{"formula": "monoclinic Ge6Se3SnTe4", "sg": "Cm", "case": "neutral germanium-site vacancy (site 4 of 6), simulation box of 42 atoms", "xc": "r2SCAN+rVV10", "mean outward shift of the defect site's first shell of neighbours [Å]": 0.258, "largest shift of a host atom [Å]": 0.269}
{"formula": "TiIr2In", "sg": "P4/mmm", "case": "neutral Ti-on-Ir antisite, 32-atom cell", "xc": "DFT (r2SCAN)", "mean outward shift of the defect site's first shell of neighbours [Å]": 0.015, "largest shift of a host atom [Å]": 0.130}
{"formula": "monoclinic CdMg3O7Zn3", "sg": "Cm", "case": "neutral zinc-site vacancy (site 2 of 3), simulation box of 28 atoms", "xc": "DFT (r2SCAN)", "mean outward shift of the defect site's first shell of neighbours [Å]": 0.296, "largest shift of a host atom [Å]": 0.365}
{"formula": "orthorhombic Co3Fe4Ni", "sg": "Pmmm", "case": "neutral nickel-on-iron antisite (next to 4 Co and 4 Ni), simulation box of 32 atoms", "xc": "DFT-PBEsol", "mean outward shift of the defect site's first shell of neighbours [Å]": 0.058, "largest shift of a host atom [Å]": 0.088}
{"formula": "tetragonal AlLaPtSi2", "sg": "I4mm", "case": "neutral aluminum-on-lanthanum antisite, simulation box of 45 atoms", "xc": "DFT (r2SCAN)", "mean outward shift of the defect site's first shell of neighbours [Å]": -0.023, "largest shift of a host atom [Å]": 0.217}
{"formula": "FrNiBr3", "sg": "P63/mmc", "case": "neutral Ni vacancy, 30-atom cell", "xc": "DFT (r2SCAN)", "mean outward shift of the defect site's first shell of neighbours [Å]": 0.175, "largest shift of a host atom [Å]": 0.244}
{"formula": "tetragonal CrPd14Te", "sg": "P4/mmm", "case": "neutral palladium-site vacancy (site 3 of 5), simulation box of 32 atoms", "xc": "DFT (r2SCAN)", "mean outward shift of the defect site's first shell of neighbours [Å]": -0.039, "largest shift of a host atom [Å]": 0.043}
{"formula": "orthorhombic CuMg3Pd", "sg": "Cmcm", "case": "neutral magnesium-on-copper antisite, simulation box of 30 atoms", "xc": "DFT (r2SCAN)", "mean outward shift of the defect site's first shell of neighbours [Å]": 0.135, "largest shift of a host atom [Å]": 0.142}